LDA on r2SCAN+rVV10 geometries predicts that the Pt(111)/w-Al₀.₆₇Sc₀.₃₃N(0001)/Pt(111) capacitor in short circuit (8 cation planes thick, ordered alloy with zigzag chains of the rarer cation, fcc Pt strained to fit the film, abrupt single-domain model, with 2/3 N added for each outermost cation at its top interface, polarized toward the top interface) (remark: the same calculation in HSE06 missed its lab check) has a conduction-band offset from the electrode Fermi level (P away from the interface) of 1.46 eV, a Φ_n (P pointing toward the interface) of 1.83 eV, a hole barrier Φ_h at the interface with negative bound polarization charge of 1.30 eV and a Φ_p (P pointing toward the interface) of 0.93 eV.